First-principles data

According to GGA-PBEsol, Ca_Li in layered lithium cobalt oxide (site fraction 1/7) (remark: doubtful: the moment doesn't fit the electron count, so bands are partly filled on this k-mesh) has a calculated largest spacing between adjacent energy levels near the Fermi level of 0.793 eV and a calculated E_gap (HOMO-LUMO) of 0.000 eV.